We ran DFT (PBEsol) on InGaAl2O6 (No. 146) and found that its computed widest DOS gap near the Fermi level EF is 2.817 eV and its computed highest occupied to lowest unoccupied eigenvalue gap is 2.817 eV. We ran DFT (PBEsol) on MoNiP (No. 189) and found that its average DOS within approximately ±0.4 eV of the Fermi level is 0.655 states/eV per atom. Experiment gives ZnSe (F-43m) a surface energy of 0.6 J/m² ((110) face, fracture energy, fracture experiments). When the (11-20) surface of wurtzite ZnSe (P63mc) (8.0 Å film) is calculated with r2SCAN meta-GGA, the specific surface energy is 0.37 J/m². We ran DFT (PBE) on GaAlN2 (No. 156) and found that its lattice parameter along the a axis is 3.173 Å and its c-axis length is 5.145 Å. In the lab, undoped SiC (2H, P63mc) shows a band gap of 3.3 eV (298 K, indirect, approximate). When a substitutional nitrogen impurity at the carbon site (site 3 of 5) in SiC (No. 156) (1 in every 20 substituted) is calculated with HSEsol, the computed widest DOS gap near the Fermi level EF is 1.929 eV and the computed highest occupied to lowest unoccupied eigenvalue gap is 0.000 eV. When the (1 0 0) surface of CeCu2Ge2 (No. 139) (4.2 Å thick layer) is calculated with DFT (PBE), the ⟨dNN⟩ is 2.556 Å and the shortest interatomic distance d_min is 2.435 Å. We ran PET-OMat-S+D3(BJ) (machine-learned potential) on a neutral native hydrogen interstitial in Mg3H4Se5 (No. 164) (36-atom cell, μi = μi(pure element)) and found that its E_form is 0.42 eV. When Ge substituting for P (next to 2 B) in GaB2P3 (I-4m2) (1 in 15) is calculated with RPBE (remark: doubtful: it includes the strain energy of another functional's geometry), the substitutional energy is 1.10 eV. When the (11-20) surface of ZnGeN2 (No. 156) (6.4 Å thick layer) is calculated with DFT (PBE), the ionisation energy is 5.38 eV. When the (11-20) surface of KYS2 (No. 166) (6.1 Å thick layer) is calculated with DFT (PBE), the ionisation energy is 4.27 eV. When a neutral nitrogen monovacancy in ScInN2 (No. 166) (28-atom supercell) is calculated with DFT (PBEsol), the average nearest-neighbor outward relaxation at the defect site is 0.023 Å and the max. displacement of host atoms is 0.124 Å. When the (0 1 0) surface of YAl3N4 (No. 8) (6.6 Å thick layer) is calculated with DFT (PBE), the CBM depth below vacuum is 2.38 eV. We ran SevenNet-0 (machine-learned potential) on a neutral nitrogen monovacancy (next to 1 Ga and 3 In) in InGaN2 (No. 156) (+1% biaxial strain in the (0001) plane of the ordered structure, 36-atom supercell, referenced to the pure elements) and found that its E_form is 1.48 eV. When neutral lithium at an interstitial site in cotunnite-type SrH2 (24-atom supercell) is calculated with DFT (PBEsol) (remark: doubtful: the moment doesn't fit the electron count, so bands are partly filled on this k-mesh), the computed widest DOS gap near the Fermi level EF is 2.762 eV and the computed highest occupied to lowest unoccupied eigenvalue gap is 0.000 eV. When a neutral native sulfur interstitial in Mo2S3Se (No. 156) (24-atom cell, μi = μi(pure element)) is calculated with optB88-vdW (remark: doubtful: it includes the strain energy of another functional's geometry), the E_form is 3.40 eV. We ran DFT-LDA on a neutral Se-on-Te antisite in MoSeTe (P-6m2) (under -0.75% of biaxial strain in the (0001) plane, 24-atom cell, from the pure elements) and found that its E_form is -0.86 eV. We ran r2SCAN+rVV10 on CaFCl (No. 194) and found that its E_form is -3.52 eV atom⁻¹. We ran r2SCAN meta-GGA on a neutral zinc monovacancy (site 1 of 4) in Zn4Si3GeN8 (No. 1) (32-atom supercell) and found that its average nearest-neighbor outward relaxation at the defect site is 0.125 Å and its max. displacement of host atoms is 0.201 Å. Measurements on BN (cubic, F-43m) find an electron affinity of -0.3 eV. When the (10-10) surface of wurtzite BN (11.0 Å thick layer) is calculated with DFT (PBEsol), the CBM depth below vacuum is 2.56 eV. We ran AM05 on Ti4Si3Ge (No. 69) and found that its average DOS within approximately ±0.4 eV of the Fermi level is 0.635 states/eV per atom. We ran HSE06 hybrid DFT on a free-standing 2D crystal of Bi2SSeTe (remark: doubtful) and found that its ionisation energy is 6.33 eV. When Ge is calculated with HSE06 hybrid DFT, the computed band-gap energy is 0.30 eV. When a neutral Y-on-Ta antisite in M'-YTaO4 (P2/c) (24-atom cell) is calculated with DFT (PBE), the average nearest-neighbor outward relaxation at the defect site is 0.200 Å and the max. displacement of host atoms is 0.368 Å. We ran PBE+D3(BJ) on As substituting for S (site 3 of 4) in NbW3S8 (Pmm2) (1 in 16) and found that its substitutional energy is 2.33 eV.